First-principles data

orthorhombic In3IrLa6 (space group Pnnm) by r²SCAN -> field gradient Vzz (Ir) -39.8 ×10²¹ V/m², field gradient's asymmetry (Ir) 0.39, quadrupole coupling size (Ir) 786 MHz, highest NQR line (Ir) 403 MHz
PdPt3 (space group I4/mmm) by r2SCAN + spin-orbit coupling -> orbital moments (spins along c, Pd) -0.012 μB, orbital moments (spins along [110], Pd) -0.024 μB
monoclinic InHg2AgS4 (space group Cm) by GW (G0W0@HSE06) -> calculated least direct gap 1.06 eV
KCaMnBr6 (space group P-31c) by HSE -> calculated band gap 0.6 eV
Cu2AuF8 (space group P-1) by r2SCAN+rVV10 -> site moments (Cu) 1.02 μB
monoclinic BeCdTe2 (space group Cm) by r2SCAN+rVV10 -> rms displacement along one axis at 298 K (Cd) 0.133 Å, rms displacement along one axis at 298 K (Be) 0.117 Å, rms displacement along one axis at 298 K (Te) 0.107 Å
fergusonite lutetium niobate, Mg_Lu center, in the growth that favours it most by r2SCAN with HSE06 band edges -> formation energy with Fermi level in mid gap 0.64 eV
triclinic Ti2HfCaO7 (space group P-1), Vac_Hf center, site 2i at 0.25 1.0 0.48, in the growth that favours it most by r2SCAN with HSE06 band edges -> formation energy with Fermi level at valence band top (charge +4) 0.09 eV, formation energy with Fermi level at valence band top (charge +3) 1.39 eV, formation energy with Fermi level at valence band top (charge +1) 3.52 eV